[PBE] TiSi, (010)-oriented film, around 8 Å in thickness: vacuum work function = 3.6 eV
[PBEsol] TaTe4(1 1 0) surface (P4/mcc, tetragonal), 14.1 Å thick film: vacuum work function = 4.0 eV
[revPBE] MgGeBr6, Fe-for-Ge substitution in a sheet, 1 of 4 replaced (remark: doubtful): vacuum work function = 6.7 eV
[RPBE] AuZn(10-10) surface (P6_3/mmc, hexagonal), 6.8 Å thick film: vacuum work function = 3.9 eV
[PBEsol] WMoTe4, atomically thin sheet: vacuum work function = 4.5 eV
[PBE] WGeSi(1 1 0) surface (I4mm, tetragonal), 9.3 Å thick film: vacuum work function = 4.4 eV
[PBEsol] MnPdTe2(11-20) surface (P-3m1, trigonal), 8.3 Å thick film: vacuum work function = 4.7 eV
[PBE] NiZnSn2(10-10) surface (P-3m1, trigonal), 11.0 Å thick film: vacuum work function = 4.3 eV